First-principles data

* HfTaNbC₃ (Imm2): r²SCAN+D3(BJ) mean density of states in a window of roughly ±0.2 eV centred on EF 0.279 states/eV per atom
* MgCdAg₂ (Fm3̄m): DFT-r2SCAN mean density of states in a window of roughly ±0.2 eV centred on EF 0.253 states/eV per atom, ⟨vF⟩ 14.26 10⁵ m/s, unscreened plasma energy averaged over polarisation directions 8.737 eV, bulk resistivity × MFP, directional mean 9.389 10⁻¹⁶ Ω m²
* NbPtAl₂ (P4/mmm), under uniaxial strain of -0.75% in the [001] direction: SCAN (remark: doubtful: it relaxed to a cell whose proportions differ from the given one's by over 8%) mean density of states in a window of roughly ±0.2 eV centred on EF 0.405 states/eV per atom, ⟨vF⟩ 5.762 10⁵ m/s, elastic strain energy 0.377 meV atom⁻¹, uniaxial stress (+ tensile, − compressive) -1.017 GPa
* SrPtAuZn (R3m): r²SCAN+SOC mean density of states in a window of roughly ±0.2 eV centred on EF 0.307 states/eV per atom, ⟨vF⟩ 6.738 10⁵ m/s
* ZrTi₂Se₆ (R3̄): optB88-vdW+SOC mean density of states in a window of roughly ±0.2 eV centred on EF 0.267 states/eV per atom
* Mg₃ZnAg₂ (P4/mmm): DFT-HSE06 mean density of states in a window of roughly ±0.2 eV centred on EF 0.248 states/eV per atom, arithmetic mean of the Voigt and Reuss shear moduli 26.51 GPa, polycrystalline Young's modulus (Hill) 69.23 GPa, second-order elastic constant C11 67.76 GPa, second-order elastic constant C12 55.52 GPa, second-order elastic constant C13 51.19 GPa
* HfZrSi (P4/nmm): DFT (LDA) mean density of states in a window of roughly ±0.2 eV centred on EF 0.605 states/eV per atom
* SrIr₃Ga₂ (P6/mmm): SCAN (remark: doubtful) mean density of states in a window of roughly ±0.2 eV centred on EF 0.512 states/eV per atom